DFT results

| compound | case | method | remark | final number of broken substrate bonds |
|---|---|---|---|---|
| bare TiN(100) slab | one impact of a neutral 15 eV Ar atom, incident along the normal, on a line that passes 1.08 Å from N at the top and 1.12 Å from Ti 0.2 Å below the top, slab at 0 K | r2SCAN molecular dynamics | not checked against measurements; one trajectory, not a mean | 0.00 |